Computed values

Li5Nb5W3O24 [No. 146] by DFT (r2SCAN) => computed least direct gap 2.93 eV
bismoclite (bismuth(III) oxychloride), start: r²SCAN by G₀W₀@r2SCAN => least direct gap by G0W0 from r2SCAN 4.39 eV, excess of the least direct gap over the band gap by G0W0 from r2SCAN 0.36 eV; vs measured: smallest direct gap = 3.5 eV (298 K, optical absorption)
Ba2PdPtH6 [No. 139] by hybrid DFT (HSE06) => computed least direct gap 1.20 eV, density 7.01 g/cm³
Ta2ReB2 [P4/mbm] by DFT (PBEsol) => coherence length without defects 745 nm, product of λ and the phonons' mean square energy 538 meV², London penetration depth without defects 51 nm, logarithmic mean energy of the phonons that couple 24.0 meV
Mg2TaN3 [No. 44] by hybrid DFT (HSE06) => computed band gap 2.2 eV
PdPtSn2Se2 [No. 4] by r2SCAN+rVV10 => net moment 0.0 μB/atom
SrBi3O4Br3 [No. 107] by hybrid DFT (HSE06) => computed band gap 1.6 eV
Mn2ZnAs2 [Cm] by DFT (r2SCAN) => density-of-states mass of the electrons 1.96 mₑ, electron mass in the lightest direction 0.43 mₑ, electron mass in the heaviest direction 2.57 mₑ, electrons' distance to the next band at their edge 0.29 eV, density-of-states mass of the holes 2.63 mₑ, hole mass in the lightest direction 0.15 mₑ
RbLaO2 [No. 166], temperature: 300 by Boltzmann equation in PET-MAD, on a structure that the potential relaxed and DFT didn't => mean lattice thermal conductivity at 300 K by the Boltzmann equation in a learned potential 3.44 W/(m K), lattice thermal conductivity in its best direction at 300 K by the Boltzmann equation in a learned potential 4.34 W/(m K), lattice thermal conductivity in its worst direction at 300 K by the Boltzmann equation in a learned potential 1.66 W/(m K), ratio of the best direction's lattice thermal conductivity to the worst's at 300 K by the Boltzmann equation in a learned potential 2.62, mean lattice thermal conductivity with one isotope of each element at 300 K by the Boltzmann equation in a learned potential 3.45 W/(m K), mean width of the phonons, as a share of their frequency, at 300 K by the Boltzmann equation in a learned potential 3.8 %
CsNaZrTe3 [No. 63] by hybrid DFT (HSE06) => computed band gap 0.7 eV
RbSnF3 [No. 161] by rev-vdW-DF2 => density 4.14 g/cm³, energy above competing phases 27 meV/atom
CsBi2ClF6 [No. 38] by r2SCAN+rVV10 (remark: without LO-TO splitting) => top optical phonon 491 cm-1
TaHS [No. 164] by DFT (PBEsol) => net moment 0.0 μB/atom
WNiB2 [No. 62], element: Ni by r2SCAN, harmonic => root-mean-square displacement of Ni along one axis at 298 K by r2SCAN 0.055 Å
Li2Pt3 [No. 166] by DFT (r2SCAN) => volume 14 Å³/atom
langasite-type barium tantalum gallium silicate by DFT (r2SCAN) => largest coupling of a longitudinal thickness vibration 1.4 %, largest longitudinal piezoelectric strain coefficient 5.4 pC/N, largest longitudinal piezoelectric stress coefficient 0.47 C/m², largest transverse coefficient e31,f of a clamped film 0.67 C/m², largest longitudinal piezoelectric voltage coefficient 51.1 mV m/N, largest harvesting figure e31,f²/ε 4.4 GPa
Sc2BiAs [No. 194] by DFT (r2SCAN) => phonon-limited resistivity at 300 K 28 μΩ cm
Cs2H(SH) [No. 38] by DFT (r2SCAN) => volume 29 Å³/atom
NbIr2B2 [P31] by r2SCAN, from the Fermi surface => mean plasma frequency 2.25 eV
NaCaP [No. 26] by DFT (PBEsol) => volume 23 Å³/atom
SrSnS3 [No. 62] by r2SCAN+rVV10 => hole mass in the heaviest direction 31.28 mₑ, holes' distance to the next band at their edge 0.03 eV, electrons' least distance to the next band, among the states near their edge 0.00 eV, holes' least distance to the next band, among the states near their edge 0.00 eV, distance from the electrons' edge to the other spin's 0.00 eV, distance from the holes' edge to the other spin's 0.00 eV
VBO4 [No. 82] by r2SCAN, of the electrons alone, at long wavelengths => refractive index 1.851, birefringence 0.011
InPo [No. 225] by PBEsol with the coupling to phonons => Sommerfeld coefficient γ 3.36 mJ/(mol K²)
ScZrTe2 [No. 164] by r2SCAN+rVV10 => volume 24 Å³/atom
CaAu2O4 [No. 88] by DFT (r2SCAN) => density 9.09 g/cm³, energy above competing phases -215 meV/atom, cohesive energy 4.14 eV/atom
BeNiF6 [No. 148] by hybrid DFT (HSE06) => computed band gap 3.8 eV
Y4C4I3 [C2/m] by r2SCAN+rVV10 => volume 23 Å³/atom
AlS4 [No. 141] by DFT (r2SCAN) => volume 25 Å³/atom
Cs2NaGaSb2 [Ibam] by a fit to the RPA's screening (on r2SCAN's bands) => inverse range of the screening 1.08 Å⁻¹
yttrium pentaphosphide [No. 11], temperature: 300, bands: hse06, carriers: holes, doping: 19 by perturbation theory (r2SCAN) => electronic permittivity, as AMSET was given it 11.4
NbS2I2 [No. 12] by r2SCAN+D4 => net moment 0.0 μB/atom
KCdAs [P4/nmm] by hybrid DFT (HSE06) => computed least direct gap 0.90 eV